According to rev-vdW-DF2, Re$_{2}$HfS$_{3}$Se$_{2}$Te (space group Cm) has a m$_{h}$* (harmonic average over directions) of 1.569 mₑ.

According to r²SCAN+D3(BJ), an ultrathin sheet of CoAsO$_{4}$ (space group C2/m) (4-layer stack) (remark: doubtful) has a m$_{h}$* (harmonic average over directions) of 4.109 mₑ.

According to rVV10, a sheet of Sn2PtS4Se2 (space group Cm) (1 layer) has a m$_{h}$* (harmonic average over directions) of 0.411 mₑ.

According to r²SCAN+D3(BJ), GaAgP$_{2}$S$_{6}$ (space group C2) has a m$_{h}$* (harmonic average over directions) of 0.850 mₑ.

According to r2SCAN, ReCs$_{2}$FBr$_{5}$ (space group I4mm) (remark: not the ground state; doubtful) has a m$_{h}$* (harmonic average over directions) of 2.971 mₑ.

At the PBEsol level, In3GaAl4Sb3As5 (space group Pm) (remark: doubtful: the gap is so narrow that the bands may be inverted) shows a m$_{h}$* (harmonic average over directions) of 0.078 mₑ.

According to MS-B86bl, Ag2SiSTe2 (space group Cmc21) has a m$_{h}$* (harmonic average over directions) of 0.641 mₑ and a median energy of optical transitions of 3.673 eV.

At the BEEF-vdW level, Cs2ThBr6 (space group Fm-3m) (remark: doubtful) shows a m$_{h}$* (harmonic average over directions) of 1.945 mₑ.

According to MS-PBEl, CaHgBr2 (space group R-3m) has a m$_{h}$* (harmonic average over directions) of 1.749 mₑ.

At the r2SCAN level, ordered PbTe0.1S0.1Se0.8 (space group P-1, no. 2) (remark: doubtful) shows a m$_{h}$* (harmonic average over directions) of 0.139 mₑ.

According to AM05, Ir2P3N (space group P21) has a m$_{h}$* (harmonic average over directions) of 0.301 mₑ.

According to SCAN+rVV10, Ba2AuO2Br (space group R-3m) (remark: doubtful) has a m$_{h}$* (harmonic average over directions) of 4.363 mₑ.

At the r²SCAN+D3(BJ) level, an ultrathin sheet of YPSe$_{4}$ (space group P-1) (thickness 1 layer) shows a m$_{h}$* (harmonic average over directions) of 1.085 mₑ.

According to LDA, AlAuTi (space group F-43m) (remark: doubtful) has a m$_{h}$* (harmonic average over directions) of 0.360 mₑ.

At the optPBE-vdW level, In$_{2}$ScCu$_{3}$O$_{6}$ (space group C2/m) (remark: doubtful) shows a m$_{h}$* (harmonic average over directions) of 3.200 mₑ.

At the PBEsol level, Zn$_{2}$Hg$_{2}$Be$_{4}$Te$_{5}$Se$_{3}$ (space group Cm) shows a m$_{h}$* (harmonic average over directions) of 0.242 mₑ and a mixing energy relative to Be$_{2}$HgZnTe$_{4}$ and Be$_{2}$HgZnSe$_{4}$ in the P3m1 structure of 15.78 meV atom⁻¹.

At the r2SCAN level, CdCu$_{2}$SiSSe$_{3}$ (space group Cm) shows a m$_{h}$* (harmonic average over directions) of 0.387 mₑ.

According to MGGAC, LiMgInO3 (space group Imm2) (remark: doubtful) has a m$_{h}$* (harmonic average over directions) of 1.189 mₑ.

According to rev-vdW-DF2, GaInSSe$_{2}$ (space group R3m) has a m$_{h}$* (harmonic average over directions) of 0.516 mₑ.

According to PBEsol, Al$_{5}$P$_{4}$As (space group Cm) has a m$_{h}$* (harmonic average over directions) of 0.365 mₑ, a Voigt–Reuss–Hill shear modulus of 44.41 GPa, a Hill Young's modulus E$_{H}$ of 113.2 GPa, a VRH Poisson's ratio of 0.275 and a hardness (Vickers, empirical estimate) of 6.706 GPa.

According to TM, Al3InGe4O14 (space group R-3m) (remark: doubtful) has a m$_{h}$* (harmonic average over directions) of 1.048 mₑ.

According to HSE06, Cu2SiSe3 (space group Cmc21) has a m$_{h}$* (harmonic average over directions) of 0.633 mₑ.

At the LDA level, an ultrathin sheet of ZrSHCl (space group R3m) (2-layer stack) shows a m$_{h}$* (harmonic average over directions) of 0.612 mₑ.

According to PBEsol, BiSb$_{7}$O$_{14}$ (space group P1) (remark: doubtful) has a m$_{h}$* (harmonic average over directions) of 1.792 mₑ.